First-principles data

| Crystal | Case | Theory | Remark | Hirshfeld atomic spin moment, Co [Bohr magnetons] | Spin moment of the whole cell (N↑ − N↓) [Bohr magnetons] |
|---|---|---|---|---|---|
| Co/1T-HfSe₂ monolayer with one upper-face Se monovacancy (one Co atom, no substrate) | where it lands from below | r²SCAN+rVV10 | the spin state depends on the k-mesh | 0.72 | 1 |
| single Co atom on freestanding 1H-MoSe₂ monolayer with two adjacent Se column vacancies (four Se atoms missing) | where it lands | r²SCAN+rVV10 | the spin state depends on the k-mesh | 1.69 | 1 |
| one Co atom on free-standing monolayer 1T-HfS2 with two S vacancies, one in each face and as close as they can be | where it lands | r²SCAN+rVV10 | the spin state depends on the k-mesh | 0.47 | 1 |
| one Co atom on free-standing single-layer 1T-PtSe₂ with one Pt atom removed | at the transition state for passing through | r²SCAN+rVV10 | the spin state depends on the k-mesh | 2.17 | 3 |